First-principles data

crystal & system & theory & remark & barrier for the forward reaction [eV] & reverse activation energy [eV] \\
\hline
Si dangling bond with one back bond each to Ge, O and Si near the SiO₂/Si₀.₅Ge₀.₅(001) interface (Si₀.₅Ge₀.₅ strained to Si) & 0.7 Å into the Si0.5Ge0.5 from interface 2, total charge +1, reaction: among the atoms of Si-H + H on an anion, a step that breaks O-H and forms H-H & r2SCAN & one path at one site in one model; a more direct path may be much lower; the same calculation in HSE06 missed its lab check & 0.15 & 0.09 \\